low-density a-InGaZnO4 (ρ = 5.24 g/cm³), H atom (neighbours Zn at 1.54 Å (which has 3 O), In at 2.31 Å (6 O); nearest O at 2.47 and 2.55 Å) at an O vacancy with one H 4.1 Å away (charge 0; as H on metal; the missing O was bonded to 2 In and 1 Zn; the metals nearest to the vacant site are In at 1.8 Å, In at 1.9 Å, Zn at 2.2 Å, Zn at 2.5 Å and In at 3.5 Å) by r²SCAN (remark: not checked against measurements; a learned potential made the glass; this form is never the stable one in HSE06) -> isotropic ¹H hyperfine coupling 10.2 MHz, principal ¹H hyperfine value (smallest in size) 9.3 MHz, principal ¹H hyperfine value (middle in size) 9.7 MHz, principal ¹H hyperfine value (largest in size) 11.5 MHz
barium titanate (BaTiO3) [P4mm, No. 99], (100) surface, tetragonal perovskite structure, 15.9 Å slab, relaxed in the 1×1 cell, cut between atomic planes 1.99 Å apart, with Ti and O outermost on one side and Ba and O on the other, on the side cut with Ba and O outermost, for the Ba atom 0.05 Å below the outermost atom by r²SCAN (remark: in r2SCAN the structure is unstable, or nearly so, even before it's strained; may depend on the slab's thickness) -> outward displacement from the bulk site -0.10 Å, lateral displacement from the bulk site 0.01 Å, Bader charge 1.56 e, shortest Ba-O distance 2.7 Å
La,H-codoped polar orthorhombic Hf0.5Zr0.5O2 (Pca2₁) with La on 6.25% of cation sites and H on 3.12% of anion sites, σ = 0, Hf15Zr15La2O62H2 SQS (one configuration), homogeneous P reversal through P4_2/nmc by LDA (remark: the same calculation in r2SCAN+rVV10 missed its lab check; real films switch at far lower fields) -> intrinsic coercive field from the path's steepest slope (forward) 12.3 MV/cm, intrinsic coercive field from the path's steepest slope (backward) 8.5 MV/cm
CH3 on the Co/Si-terminated (100) surface of CoSi at an initial Cl coverage of 8.5 atoms nm⁻², 1.17 nm² surface supercell by optB88-vdW//rev-vdW-DF2 (remark: the same calculation in rev-vdW-DF2 missed its lab check on clean surfaces; the surface itself rearranges) -> adsorption energy (negative if bound) -1.23 eV, change in adsorption energy from the clean surface (positive if weaker) 1.00 eV
isolated Ag adatom on Pt(111) under 3% biaxial tensile strain by transition-state theory on r2SCAN+rVV10 with PBEsol's prefactor (remark: not checked against measurements; the slab's magnetism may be an artefact; only a scale, as the barrier is under 3 kT) -> rate per path of hopping in the easiest direction (400 °C) 1.4e+11 s⁻¹
uncovered (0001) face of ruthenium, surface Ru atom (bonded to 9 Ru, and to O and C of the adsorbate; level with the adsorbate-free surface's top heavy atom; one of 3 alike) beside intact adsorbed Cr(CO)6, surface concentration Γ = 0.99 nm⁻² by r2SCAN ΔSCF on r2SCAN+rVV10 geometries (remark: its lab check passed, but had no case like this; at best metastable, as a reacted form is lower) -> core-level Ru 3d5/2 binding energy (from the Fermi level, calibrated to one measured line) 279.95 eV, core-level Ru 3d5/2 binding-energy shift (relative to the substrate's own line) -0.04 eV, initial-state part of the Ru 3d5/2 shift (relative to the substrate's own line) -0.05 eV, final-state (screening) part of the Ru 3d5/2 shift (relative to the substrate's own line) 0.01 eV
[Mo(C4H3O6)(OH)(H2O)2] in aqueous solution, octahedral, triplet, ligand bound by 1 alcohol O and 2 carboxyl O, protonated at alcohol O; ligand, in any protonation state: L-tartrate by B3LYP-D4/C-PCM with no outer waters -> bond length from Mo to the ligand's alcohol O 1.901 Å, shortest bond length from Mo to the ligand's carboxyl O 2.059 Å, longest bond length from Mo to the ligand's carboxyl O 2.118 Å, bond length from Mo to hydroxide 1.905 Å, bond length from Mo to water 2.175 Å
hydroxylated anatase TiO2(001) with 4.7 terminal OH/nm², reaction O-H* + Si2Cl6 → O-Si(SiCl3)Cl2* + HCl (first ligand exchange; SiCl3 = trichlorosilyl), surface cell area 1.28 nm² by transition-state theory on r2SCAN+rVV10 (remark: this method missed its lab check on barriers; other bonds change too; the saddle may be that of another motion) -> log10 of the rate of crossing the barrier in s⁻¹ (from the gas at 1 Torr, per free site, 100 °C) 0.6, log10 of the rate of crossing the barrier in s⁻¹ (from the gas at 1 Torr, per free site, 200 °C) 0.4, log10 of the rate of crossing the barrier in s⁻¹ (from the gas at 1 Torr, per free site, 300 °C) 0.3, log10 of the rate of crossing the barrier in s⁻¹ (from the gas at 1 Torr, per free site, 400 °C) 0.2, log10 of the rate constant of crossing the barrier in s⁻¹ (from an intermediate, 100 °C) 5.7, log10 of the rate constant of crossing the barrier in s⁻¹ (from an intermediate, 200 °C) 7.3
amorphous mixed oxide of indium, gallium and zinc in the atomic proportions 2:1:3, O atom (bonded to 1 In, 1 Ga and 2 Zn; 3.34 Å from the defect) at an O vacancy with two H 3.6 and 3.9 Å away (charge +2; as one H on metal and a hydroxyl; the missing O was bonded to 1 In and 3 Zn; the metals nearest to the vacant site are Zn at 1.7 Å, Zn at 2.2 Å, Zn at 2.2 Å, In at 2.5 Å and Zn at 3.0 Å) by LAK on r2SCAN geometries (remark: such values missed their lab check; a learned potential made the glass) -> quadrupole coupling C_Q of ¹⁷O 3.91 MHz
ordered ZnSe0.25S0.75 [P-43m, No. 215], Ta substituting for Zn, ordered phase of the alloy by DD-RSH-CAM -> distance from the Ta atom to its nearest neighbour, S (charge 0) 2.34 Å, displacement of the Ta atom from the lattice site (charge 0) 0.43 Å, distance from the Ta atom to its nearest neighbour, S (charge -1) 2.42 Å, displacement of the Ta atom from the lattice site (charge -1) 0.36 Å
reaction Cu(P(CH3)3)(acac)* → Cu(P(CH3)3)* + acac* on Al-terminated θ-CuAl2(001) precovered with 8.2 O per nm², 1.83 nm² cell, acac: acetylacetonate by optB88-vdW//rev-vdW-DF2 (remark: the same calculation in rev-vdW-DF2 missed its lab check on clean surfaces' barriers; the surface itself rearranges; the layer rearranges into a lower form than its reference; it may split as it lands; the layer has a lower arrangement that the search missed; the saddle has no imaginary mode on a rigid slab; counts from the reactant's rearranged layer; the search may have missed a lower arrangement of the layer; the saddle is mainly another motion than the bond's breaking) -> activation barrier from the adsorbed reactant 0.09 eV
one F atom replacing one O atom in amorphous Ga-Zn oxide (Ga:Zn atomic ratio 1:5), original O-site coordination: 1 Ga + 2 Zn at 1.80, 1.89 and 1.98 Å, respectively by HSE (remark: a learned potential made the glass; not checked against measurements; one site in one model) -> Fermi level, counted upwards from the conduction band minimum, at which the ion takes two electrons and parts into a neutral O vacancy and a distant ion (charge +1) 0.35 eV